{"formula": "monoclinic (P21/c) ZrO2 with La on 6.25% of the cation sites and F on 3.12% of the anion sites", "case": "stress-free, one quasi-random Zr30La2O62F2 cell", "xc": "r²SCAN+rVV10", "remark": "not checked against measurements", "bulk modulus (Voigt–Reuss–Hill average) [GPa]": 154, "VRH shear modulus [GPa]": 84}
{"formula": "an O vacancy with added N near the interface of amorphous Al2O3 on amorphous In3GaZn2O8", "case": "0.4 Å into the amorphous Al2O3 from interface 1", "xc": "HISS", "remark": "one site in one model; the same calculation in HSE06 missed its lab check", "Et − Ev (+2/+1), a-In3GaZn2O8 [eV]": 2.01, "Et − Ev (+1/-1), a-In3GaZn2O8 [eV]": 2.01}
{"formula": "gas-phase DI channel e⁻ + TeI4 → 2e⁻ + TeI3⁺ + I", "xc": "B2GP-PLYP-D3(BJ)//ωB97X-D3(BJ)", "remark": "not checked against measurements", "thermochemical threshold at 0 K [eV]": 8.39}
{"formula": "amorphous-phase InGaZnO4", "case": "O atom (bonded to 1 In, 1 Ga and 1 Zn; 3.07 Å from the defect) at an O vacancy holding one H (charge +1; as H on metal; the missing O was bonded to 2 In and 1 Zn; nearest metals In at 2.0 Å, In at 2.2 Å, Zn at 2.6 Å, Ga at 3.4 Å and Ga at 3.6 Å)", "xc": "DFT (r2SCAN)", "remark": "not checked against measurements; a learned potential made the glass; includes a lasting rearrangement of the glass; without the cell's charged background, about 0.2 eV higher per unit of positive charge; with the core hole its sign may differ", "initial-state O 1s core-level binding energy shift relative to the O average in the defect-free film [eV]": -0.24, "O 1s binding energy shift without final-state effects, relative to the same atom in the absence of the defect [eV]": 0.25}
{"formula": "P on Ta's site in amorphous Ta36Si14N50", "case": "mean over sites", "xc": "DFT (r2SCAN)", "remark": "not checked against measurements; a learned potential made the glass; only 1 site gave a value; sites were chosen for an easy hop of the host's atom", "hopping barrier to a neighbouring vacant Ta site [eV]": 1.89}
{"formula": "amorphous SiO2 with a surface OH density of 4.1 nm⁻²", "case": "C atom (in CH3Al; bonded to 3 H and Al) of the adsorbed product of the step O-H* + O-AlMe2* → (O)2AlMe* + CH4 (earlier: AlMe3 monomer binds at O-H and loses Me as CH4), coverage 0.69 per nm²", "xc": "r²SCAN+rVV10", "remark": "one small patch, and a learned potential made the glass; the surface is metastable, as it has a lower form; the product may have lower forms", "d_C-H [Å]": 1.09, "d_C-Al [Å]": 1.92, "z − z(top heavy atom of the adsorbate-free surface) [Å]": 2.0}
{"formula": "Cu", "sg": "Fm-3m, cubic", "case": "C-N pair (interstitial C and interstitial N), 108-site supercell, 3.75 Å apart, sharing 1 host neighbour, C beside 6 Cu, N beside 6 Cu", "xc": "DFT (r2SCAN)", "remark": "not checked against measurements", "pair binding energy (positive when binding is favorable) [eV]": 0.141}
{"formula": "ordered Hf0.5Zr0.5O2", "sg": "Pc, monoclinic", "case": "C atom occupying an O lattice site adjacent to H at an interstitial site, polar orthorhombic phase, Hf and Zr in alternate (001) planes, charge +3, at a 3-fold site of O, C1 symmetry, local vibrational mode: the highest of 5, mainly a stretch of C-H", "xc": "DFT (r2SCAN)", "remark": "the structure may be metastable in r2SCAN", "proportion of the vibrational mode's kinetic energy localised on the hydrogen of the defect": 0.93, "proportion of the vibrational mode's kinetic energy localised on the carbon of the defect": 0.07}
{"formula": "Ga3≡N• dangling bond near the Al2O3/GaN(0001) interface", "case": "1.0 Å into the GaN from interface 2, the N face, (000-1), of GaN against Al2O3, total charge +1, reaction: among the atoms of N-H + H on an anion, a step that breaks N-H, O-H, Al-O, Al-O and Al-O and forms N-H, O-Al and O-H", "xc": "DFT (r2SCAN)", "remark": "one path at one site in one model; the reactants have a lower arrangement; not checked against measurements", "initial state energy (EIS) with respect to the isolated neutral DB, gaseous H2 and a hole at the GaN valence band edge [eV]": -2.72}
{"formula": "hexagonal wurtzite GaN(0001) slab between the Nb-terminated (111) surfaces of two NbN electrodes shorted together", "case": "8 cation planes thick, rock-salt NbN strained to fit the film, single domain", "xc": "PBEsol on r²SCAN+rVV10 geometries", "remark": "the same calculation in r2SCAN+rVV10 missed its lab check; an interface reacted; a band edge is near the Fermi level in r2SCAN+rVV10, so carriers may spill into the film; includes any change in the interface's bonding", "electron barrier change ΔΦn upon polarization switching (away from the electrode minus toward it) [eV]": 0.54}
{"formula": "HNMe2 adsorbed on bare monoclinic HfO2(-111)", "case": "coverage 0.76 per nm², intact", "xc": "r²SCAN+rVV10", "Bader net charge on the adsorbed molecule or its fragments [e]": 0.08, "VL shift upon adsorption [eV]": -0.66}
{"formula": "Al- and F-doped o-Hf0.5Zr0.5O2 (Pca2₁), Al on 12.5% of cation sites and F on 6.25% of anion sites", "case": "stress-free, one quasi-random Hf14Zr14Al4O60F4 cell", "xc": "r²SCAN+rVV10", "remark": "a more distorted form of the stress-free polar phase is lower", "cell volume divided by the number of cation sites [Å^3]": 33.22, "average polar anion displacement relative to the fluorite structure [Å]": 0.196}
{"formula": "gas-phase dissociation SbH2(NMe2) → SbH(NMe2) + H", "xc": "CCSD(T)//ωB97X-D3(BJ)", "remark": "not checked against measurements", "D_0 [eV]": 2.66}
{"formula": "aqueous conversion of [In(C2H4N4)(H2O)5]³⁺ (octahedral, singlet, ligand bound by 1 ring N, protonated at ring N) to [In(C2H4N4)(H2O)6]³⁺ (pentagonal bipyramidal, singlet, ligand bound by 1 ring N, protonated at ring N)", "case": "balanced by liquid water; ligand, in any protonation state: 3-amino-1,2,4-triazole", "xc": "PBE0-D3(BJ)/SMD//B3LYP-D4 with no outer waters", "remark": "not checked against measurements", "standard Gibbs free energy change at 25 °C [kJ/mol]": 24.8}
{"formula": "an extra H atom in amorphous TiSi", "case": "mean over cells, without zero-point energy", "xc": "RPBE on rescaled r²SCAN geometries", "remark": "not checked against measurements; a learned potential made the glass", "solution energy E_sol at the lowest-energy site (per atom, referenced to H2 gas) [eV]": -0.31}
{"formula": "gas-phase reaction CHCCHCCCHCHO → CHCCHCCCH + HCO", "xc": "r²SCAN+rVV10//PBE0-D3(BJ)", "remark": "not checked against measurements", "ΔH_rxn at 298 K [kJ/mol]": 325.1}